First-principles data

- cubic CaSe(100) on tetragonal AlInAs₂(100) [zincblende (110)], fit 2: r²SCAN+rVV10 interface separation energy 0.332 J/m², minimum atom–atom distance between film and substrate 2.58 Å, interface dipole potential step ΔV -1.01 eV
- L12 ThRh₃(110) on trigonal CaMg₂Bi₂(0001): r²SCAN+rVV10 (remark: this method failed a lab check: work of separation) interface separation energy 2.62 J/m²